compound  space group  functional  contrast of the reflectance between polarisations at 1064 nm [points]
Mg<sub>4</sub>Zr<sub>7</sub>N<sub>11</sub>  #12  r2SCAN+rVV10  65